Computed values

BaSrCdAs2 (Cmc21), (100) surface, 9.0 Å film; r2SCAN meta-GGA; ionization potential: 3.7 eV
tetragonal CrCu2Se4 (I-42m, No. 121), two-dimensional (2D) nanosheet, 3-layer stack; r2SCAN+rVV10; ionization potential: 5.1 eV
monoclinic double perovskite NbInSr2O6(010) surface, d_slab = 8.6 Å; r2SCAN meta-GGA; ionization potential: 5.9 eV
orthorhombic PdKH(100) surface (Cmcm, No. 63), d_slab = 5.4 Å; r2SCAN meta-GGA; ionization potential: 2.7 eV
monoclinic Hg2SnCs2Te4(100) surface (C2/m, No. 12), d_slab = 8.1 Å; r2SCAN meta-GGA; ionization potential: 4.6 eV
CaMgP (I4/mmm), (100) surface, 8.2 Å film; TASK; ionization potential: 2.8 eV
SrTaF7 (P21/m), (010) surface, 10.8 Å film; r2SCAN meta-GGA; ionization potential: 9.6 eV
strontium hydride iodide, S_I in a sheet, 1 of 8 replaced; r2SCAN meta-GGA (remark: doubtful); ionization potential: 6.8 eV
rhombohedral AgAsO3(11-20) surface (R-3, No. 148), d_slab = 9.8 Å; DFT-LDA; ionization potential: 6.6 eV
Al2BP2As (I-4m2), (100) surface, 7.3 Å film; optB86b-vdW; ionization potential: 5.0 eV
InGa5Se5S (Cm), sheet, 1 layer; r2SCAN+D3(BJ) (remark: doubtful); ionization potential: 6.0 eV
triclinic CuS2C2O6F6 (P-1, No. 2), two-dimensional (2D) nanosheet, 2-layer stack; r2SCAN+D4; ionization potential: 6.9 eV
cubic FeYF6(001) surface (Fm-3m, No. 225), d_slab = 8.2 Å; r2SCAN+rVV10; ionization potential: 8.4 eV
InBN2 (I-42d), (110) surface, 4.8 Å film; DFT-LDA; ionization potential: 5.0 eV
Na4GaI5 (C2/m), (100) surface, 13.1 Å film; r2SCAN meta-GGA; ionization potential: 5.1 eV
monoclinic potassium tetrachloroferrate(III) (P21/c, No. 14), (001) surface plane, d_slab = 9.7 Å; r2SCAN+rVV10; ionization potential: 7.7 eV